* tetragonal CaMgN$_{4}$Si$_{2}$ (No. 82): HSE calculated E$_{gap}$ 5.05 eV
* cubic niobium oxide NbO (No. 221), at 7.5 gigapascals: r²SCAN average DOS within approximately ±0.2 eV of the Fermi level 0.331 states/eV per atom, polarization-averaged intraband plasma energy 5.504 eV, ⟨ρλ⟩ (orientational average) 11.00 10⁻¹⁶ Ω m²